Simulation summary

Calculations on PdSeTe (space group #156) with DFT (r2SCAN) yield an electronic DOS in a window of about ±0.4 eV centered on the Fermi energy of 0.415 states/eV per atom.

With HSEsol, we obtain for AlNiPt2 (space group #123) a theoretical energy gap of 0.00 eV.

Calculations on CGe2 (space group #44) with DFT (r2SCAN) yield a volume per atom of 15.0 Å³/atom.

Calculations on AgAsF12Sb (space group #1) with PET-MAD-S 1.6 (machine-learned potential) (remark: doubtful: it includes the strain energy of another functional's geometry) yield a heat of formation of -2.13 eV/atom.